DFT results

[DFT-r2SCAN] YTa3N6 [P2_1/m, #11], Ne interstitial: volume that one added Ne atom takes up = 24.5 Å³, change of the cell's net moment with one Ne atom added = 0.00 μB